First-principles data

## ordered In0.6Al0.4As (R3m), at 4 GPa
PBEsol results
lowest optical phonon at the zone centre (negative if imaginary): 29.98 cm⁻¹